TiGe [P6_3/mmc] by DFT-PBE -> mean Fermi velocity ⟨v_F⟩ 3.079 10⁵ m/s
Sn2Si6C7Ge [P3m1], +0.8% biaxial strain in the (0001) plane by DFT (LDA) -> average DOS within approximately ±0.4 eV of the Fermi level 0.102 states/eV per atom, average in-plane stress (tensile positive) 2.994 GPa
rock-salt BaO [Fm-3m] by DFT-PBE -> theoretical E_g (direct) 2.098 eV; vs observed: smallest direct gap 3.98 eV (NaCl type, single crystal, 2 K, direct gap at X point)
HfNbNi2 [P4/mmm] by DFT-PBE -> DOS at the Fermi level 1.045 states/eV per atom
Ga2S3 [Cc], fixed Ga2Se3 cell by HSE06@PBE -> theoretical E_g (direct) 2.404 eV; vs observed: unstrained Ga2S3 (α, monoclinic, Cc): optical gap 3.44 eV
GaN, under biaxial strain of +3.6% in the (0001) plane, other dimensions fixed by HSE06@PBE -> theoretical band gap 2.3 eV; vs observed: unstrained GaN (hexagonal, P63mc): band gap 3.5 eV (0 K)
tetragonal PbTiO3 by DFT-PBE (remark: doubtful: it includes the strain energy of another functional's geometry) -> ΔE relative to Pm-3m -32.28 meV/atom
NbSiC2 [P-4m2] by MACE-MPA-0 (machine-learned potential) -> bulk elastic modulus 143 GPa